First-principles data

NaInSe2 (R-3m), on the lattice of NaInS2
functional: DFT (LDA)
orientationally averaged effective hole mass (harmonic average): 0.582 mₑ

rocksalt calcium sulfide (Fm-3m), +1.5% biaxial strain parallel to (001), zero out-of-plane strain
functional: DFT (LDA)
orientationally averaged effective hole mass (harmonic average): 0.461 mₑ
strain energy: 5.159 meV per atom
mean biaxial stress (tension positive): 2.445 GPa

LiNbO2 (P63/mmc), at 4 GPa
functional: optB86b-vdW
orientationally averaged effective hole mass (harmonic average): 0.630 mₑ

GeSiC$_2$ (R3m), +2.4% biaxial strain parallel to (0001), zero out-of-plane strain
functional: DFT-PBE
orientationally averaged effective hole mass (harmonic average): 0.354 mₑ
strain energy: 18.84 meV per atom
mean biaxial stress (tension positive): 10.07 GPa

SrAgTeF (P4/nmm), on the lattice of BaAgTeF
functional: DFT-PBEsol
remark: doubtful
orientationally averaged effective hole mass (harmonic average): 0.412 mₑ

Al$_2$PSb (P-4m2), +1.5% axial strain along [001] at fixed cross-section
functional: DFT-PBEsol
orientationally averaged effective hole mass (harmonic average): 0.227 mₑ
strain energy: 1.706 meV per atom
uniaxial stress σ (positive in tension): 1.488 GPa

wurtzite beryllium selenide
functional: PBE+D3(BJ)
orientationally averaged effective hole mass (harmonic average): 0.443 mₑ

NaNCO (R3m), at 7.5 gigapascals
functional: PW91
orientationally averaged effective hole mass (harmonic average): 2.050 mₑ